α-FeSO4 in Cmcm
functional: PBE+U
largest local spin magnetic moment μ_spin: 3.618 μ_B
observed: ordered moment 4.1 μB (CrVO4 type, for Fe)